Simulation summary

4H-silicon carbide, Be–Ti complex (Be(Si)–Ti(Si)), Si(h) and Si(k) sites, total magnetization 2 μ_B (q = 0) and 1 μ_B (q = -1) | DD-r2SCAN (remark: the spin is unsure; the carrier changes its orbital on the way; from an extrapolated curve; such barriers missed their lab check, and real ones can be far lower) | classical activation energy for electron capture at charge 0, from the CC diagram 2.04 eV | classical activation energy for hole capture at charge -1, from the CC diagram 0.05 eV
bare rutile TiO2(110), ordered monolayer of the carboxylic acid C19H38O2 (R-COOH → RCOO* + H*, R = octadecyl, H* on a surface anion) | rev-vdW-DF2 (remark: not checked against measurements; sensitive to the slab's thickness; a small difference, which magnifies errors) | incremental reaction energy per added molecule (2.61 → 3.49 nm⁻², negative if exothermic) -2.8 eV
alpha-aluminum oxide, C replacing Al, net spin moment: 1 μB for charge -2, 2 μB for charge -3 | HISS (remark: one charge is never the lowest (negative U); the spin is unsure; such values missed their lab check) | vertical optical emission energy, conduction band to defect, charge -2 before capture 0.82 eV | vertical optical transition energy for electron ionization at q = -3 4.52 eV | Eem for hole capture at q = -3 (vertical, if radiative) 4.92 eV | vertical hole photoionization energy of the defect in charge state -2 8.63 eV
(1̄11)-oriented monoclinic ZrO₂ after surface hydroxylation (4.5 × 10¹⁴ OH/cm² in bridging sites), O atom (bonded to C and Si) of intact adsorbed Si(OEt)4, adsorbate coverage of 0.75 per nm² | r2SCAN ΔSCF on r2SCAN+rVV10 geometries (remark: its lab check passed, but had no case like this; a bond of the surface opens) | O 1s binding energy (referenced to the vacuum level of the adsorbate-free surface, calibrated to one measured line) 536.78 eV | O 1s binding energy shift relative to the substrate peak 2.12 eV | O 1s initial-state shift vs. the substrate line 0.62 eV | final-state component of the O 1s CLS (referenced to the substrate line) 1.50 eV
gaseous Ga(NH2)2, name: diamidogallium | G0W0@ωB97X-D3(BJ)//ωB97X-D3(BJ) (remark: not checked against measurements) | ionisation energy of occupied level 13, counted from the highest, degenerate levels grouped 25.4 eV | ionisation energy of occupied level 14, counted from the highest, degenerate levels grouped 26.0 eV | ionisation energy of occupied level 15, counted from the highest, degenerate levels grouped 26.6 eV | ionisation energy of occupied level 16, counted from the highest, degenerate levels grouped 26.6 eV
a free-standing (211) film of 5 cation layers cut from antipolar orthorhombic (Pbca) Hf0.5Zr0.5O2, indexed on a 10.0 × 5.2 × 5.1 Å cell, Hf and Zr in alternate planes, with 4 × (O replaced by NH) on each face per 90 Å² cell | r2SCAN+rVV10 (remark: not checked against measurements; sensitive to the arrangement of H) | average metal–oxygen bond distance for O bonded to 2 cations on the side with the higher vacuum level 2.01 angstrom | average partial charge (Bader) of O with cation coordination number 2 at the higher-vacuum-level termination -1.28 e | average metal–oxygen bond distance for O bonded to 3 cations on the side with the higher vacuum level 2.15 angstrom | average partial charge (Bader) of O with cation coordination number 3 at the higher-vacuum-level termination -1.34 e | average metal–oxygen bond distance for O bonded to 4 cations on the side with the higher vacuum level 2.18 angstrom | average partial charge (Bader) of O with cation coordination number 4 at the higher-vacuum-level termination -1.35 e
GaN(10-10), with one NH2 on each top Ga and one H on each top N, after replacing 1.0 NH2 per nm² by F, 0.99 nm² cell | HSE06//r2SCAN+rVV10 | E_vac(modified) − E_vac(unmodified), each relative to the potential deep in the slab 0.31 eV
reaction Co(acac)3* → Co(CH3C(O)CHC(CH2)O)(acac)2* + H* on Si-terminated CoSi2(111) precovered with 5.4 Cl per nm², 1.49 nm² cell, acac: acetylacetonate | harmonic transition-state theory on rev-vdW-DF2 (remark: this method missed its lab check on clean surfaces' barriers; may be too fast, as any rise to the separated fragments isn't counted) | log₁₀ of the forward rate constant kf (s⁻¹) at 200 °C 4.2 | log₁₀ of the forward rate constant kf (s⁻¹) at 300 °C 5.8 | log₁₀ of the forward rate constant kf (s⁻¹) at 400 °C 6.9